Simulation summary

Crystal & Symmetry & System & Functional & Remark & Surface formation energy [J/m^2] \\
\hline
(001) Th₄Si₃S surface & #139 & - & DFT (r2SCAN) & - & 0.96 \\
(110) GdRhTe surface & #216 & - & DFT (r2SCAN) & - & 0.94 \\
Sb3AsTe6 & R3m & (0001) surface & DFT (r2SCAN) & - & 0.05 \\
(001) Cd₂PbAs₄ surface & #62 & - & DFT (r2SCAN) & - & 0.34 \\
Be8GaSn7As16 & I-4 & (105) surface & DFT (r2SCAN) & - & 0.88 \\
gudmundite (FeSbS) & - & (11-1)-oriented surface, spin-paired calculation & r2SCAN+rVV10 & - & 1.41 \\
(210) Ca₆TiO₈ surface & #225 & - & DFT (r2SCAN) & - & 1.22 \\
ZnIn2SnP4 & I-4 & (116) surface & r2SCAN+rVV10 & may be polar & 1.06 \\
(211) HfSn₁₅O₃₂ surface & #69 & - & DFT (r2SCAN) & - & 1.72 \\
(100) half-Heusler ScNiSb surface & #216 & spin-paired calculation & DFT (r2SCAN) & may be polar & 1.58 \\
(103) α-MoSi₂ surface & #139 & - & r2SCAN+rVV10 & - & 2.70 \\
(211) Ti₂TcOs surface & #225 & - & r2SCAN+rVV10 & - & 3.42 \\
(010) FePt₅ surface & #65 & - & DFT (r2SCAN) & - & 1.87 \\
(100) NdAu₂Al₂ surface & #129 & - & DFT (r2SCAN) & - & 1.35 \\
(20-3) BiS₂ surface & #12 & - & r2SCAN+D4 & may be polar & 0.53 \\
(10-2) MgAg₆Al₃ surface & #11 & - & DFT (r2SCAN) & - & 1.02 \\
(11-20) Nb₂Mo₃Ga₃ surface & #193 & - & DFT (r2SCAN) & - & 1.67 \\
Ba3PdBi2 & Pnma & (013) surface & r2SCAN+rVV10 & - & 0.57 \\
(110) CuHg₂BSe₄ surface & #82 & - & DFT (r2SCAN) & - & 0.28 \\
(010) Ag₂GaTe₃ surface & #9 & - & r2SCAN+rVV10 & perhaps lowered by a distortion & 0.38 \\
(10-10) Hf₂Mn₃Ir surface & #194 & - & DFT (r2SCAN) & - & 1.98 \\
(201) Sc₂Au₂Tl surface & #127 & - & r2SCAN+rVV10 & - & 1.32 \\
(100) Zr₄TaAl₃ surface & #140 & - & DFT (r2SCAN) & - & 2.06 \\
(01-11) SnTe₂ surface & #164 & - & r2SCAN+rVV10 & - & 0.34 \\